DFT results

monoclinic RbTaOI₄ (space group C2, No. 5) | DFT (PBEsol) | hole effective mass m_h* harmonically averaged over directions: 0.848 m0
tetragonal NaMg₂AlS₄ (space group I-42m, No. 121) | DFT-LDA (remark: doubtful) | hole effective mass m_h* harmonically averaged over directions: 1.795 m0
tetragonal Cs₂SeI₄ (space group I4/mmm, No. 139) | DFT (PBEsol) (remark: doubtful) | hole effective mass m_h* harmonically averaged over directions: 4.092 m0
rhombohedral CuGePO (space group R3m, No. 160) | DFT (r2SCAN) | hole effective mass m_h* harmonically averaged over directions: 0.436 m0
monoclinic Cd₂Zn₂TeS₃ (space group Cm, No. 8) | DFT (r2SCAN) (remark: doubtful) | hole effective mass m_h* harmonically averaged over directions: 0.488 m0
orthorhombic Ba₂GeSe₄ (space group Ama2, No. 40) | DFT (r2SCAN) (remark: doubtful: two programs disagree under PBEsol) | hole effective mass m_h* harmonically averaged over directions: 0.628 m0
tetragonal BaMgHfSe₄ (space group P4/nbm, No. 125) | DFT (PBEsol) | hole effective mass m_h* harmonically averaged over directions: 0.845 m0 | G_H: 12.11 GPa | Hill Young's modulus E_H: 31.38 GPa | elastic tensor component C11: 48.95 GPa | elastic tensor component C12: 8.94 GPa
trigonal Al₃AsSb₂ (space group P3m1, No. 156) | DFT (r2SCAN) | hole effective mass m_h* harmonically averaged over directions: 0.219 m0 | G_H: 35.33 GPa | Hill Young's modulus E_H: 88.73 GPa | elastic tensor component C11: 112.5 GPa | elastic tensor component C12: 36.25 GPa
rhombohedral CaCdO₂ (space group R-3m, No. 166) | mBJ | hole effective mass m_h* harmonically averaged over directions: 0.991 m0
rhombohedral Sc₃In₃BN₇ (space group R3m, No. 160) | DFT (PBEsol) (remark: doubtful) | hole effective mass m_h* harmonically averaged over directions: 0.476 m0
tetragonal Rb₂Mg₂PAs (space group P4mm, No. 99) | LAK | hole effective mass m_h* harmonically averaged over directions: 0.750 m0
Mg2Bi2AsP (space group C2) | DFT (PBEsol) (remark: doubtful: the gap is so narrow that the bands may be inverted) | hole effective mass m_h* harmonically averaged over directions: 0.094 m0
SbGa3Se4S2 (space group Cm) | DFT (PBEsol) | hole effective mass m_h* harmonically averaged over directions: 0.709 m0 | maximum phonon frequency at Γ (simulation cell): 330.5 cm-1
cubic Cs₂HgPbCl₆ (space group Fm-3m, No. 225) | DFT (PBEsol) | hole effective mass m_h* harmonically averaged over directions: 0.453 m0 | G_H: 9.04 GPa | Hill Young's modulus E_H: 24.63 GPa | elastic tensor component C11: 49.28 GPa | elastic tensor component C12: 19.94 GPa
SrGaAlTe4 (space group P4/nbm) | DFT (PBEsol) | hole effective mass m_h* harmonically averaged over directions: 0.231 m0 | G_H: 17.03 GPa | Hill Young's modulus E_H: 42.36 GPa | elastic tensor component C11: 41.97 GPa | elastic tensor component C12: 18.60 GPa
HfGeO4 (space group Cmmm) | rMS-RPBEl | hole effective mass m_h* harmonically averaged over directions: 1.722 m0
cubic Na₂RuZnC₆N₆ (space group Fm-3m, No. 225) | TASK | hole effective mass m_h* harmonically averaged over directions: 2.000 m0
orthorhombic Ga₂AlPSb₂ (space group Imm2, No. 44) | LAK | hole effective mass m_h* harmonically averaged over directions: 0.176 m0
half-Heusler ZrIrSb | DFT (PBEsol) | hole effective mass m_h* harmonically averaged over directions: 0.359 m0 | G_H: 74.72 GPa | Hill Young's modulus E_H: 194.7 GPa | elastic tensor component C11: 257.9 GPa | elastic tensor component C12: 117.7 GPa
cubic KSrAs (space group F-43m, No. 216) | DFT (r2SCAN) | hole effective mass m_h* harmonically averaged over directions: 1.367 m0
Ba2SnF6 (space group Immm) | MS0 | hole effective mass m_h* harmonically averaged over directions: 2.647 m0
tetragonal AuBiO₄ (space group I-4, No. 82) | mBEEF (remark: doubtful) | hole effective mass m_h* harmonically averaged over directions: 1.994 m0
orthorhombic Ca₂CdO₃ (space group Immm, No. 71) | DFT (r2SCAN) (remark: doubtful) | hole effective mass m_h* harmonically averaged over directions: 1.165 m0
tetragonal HfZr₂SiO₈ (space group I-42m, No. 121) | r2SCAN+D3(BJ) | hole effective mass m_h* harmonically averaged over directions: 2.131 m0
tetragonal Zn₃SnSe₄ (space group I-42m, No. 121) | DFT (PBEsol) | hole effective mass m_h* harmonically averaged over directions: 0.609 m0
tetragonal Na₂AgPO₄ (space group I-42m, No. 121) | DFT (r2SCAN) | hole effective mass m_h* harmonically averaged over directions: 1.712 m0
monoclinic Sr₂HfSnO₆ (space group C2/m, No. 12) | r2SCAN+D3(BJ)-ATM | hole effective mass m_h* harmonically averaged over directions: 2.058 m0
monoclinic AlInGaBSbAs₃ (space group Pm, No. 6) | DFT (r2SCAN) | hole effective mass m_h* harmonically averaged over directions: 0.149 m0 | maximum phonon frequency at Γ (simulation cell): 537.8 cm-1 | ΔH_mix relative to AlInGaBAs₄ (Pm) and AlInGaBSb₄ (Pm): -8.563 meV atom⁻¹
trigonal CsYW₂O₈ (space group P-3m1, No. 164) | DFT (PBEsol) (remark: doubtful) | hole effective mass m_h* harmonically averaged over directions: 3.442 m0
orthorhombic Cd₂PbSe₂S₂ (space group Fmm2, No. 42) | TASK | hole effective mass m_h* harmonically averaged over directions: 0.453 m0
GeSSe (space group I212121) | mTASK (remark: doubtful) | hole effective mass m_h* harmonically averaged over directions: 0.734 m0
cubic K₂SnWO₆ (space group Fm-3m, No. 225) | hybrid DFT (HSE06) (remark: doubtful) | hole effective mass m_h* harmonically averaged over directions: 1.377 m0